Computed values

Calculations on the reaction C3H7O* → C3H7* + O* at a full inhibitor layer of isopropanol (bound by iPrOH → C3H7O* + ½ H2; 3.4 per nm²) on clean copper (111) surface (1.48 nm² cell) with transition-state theory on r2SCAN+rVV10 (remark: this method missed its lab check on layers' densities and losses; the product can fall back, so it assumes a further step that takes 1 s; the products may lie far above their lowest places; with estimated vibrations) yield a log10 of the net rate per site in s⁻¹, ignoring competing reactions (150 °C) of -13.9, a log10 of the net rate per site in s⁻¹, ignoring competing reactions (250 °C) of -11.2, a log10 of the net rate per site in s⁻¹, ignoring competing reactions (350 °C) of -9.4 and a log10 of the net rate per site in s⁻¹, ignoring competing reactions (450 °C) of -8.0.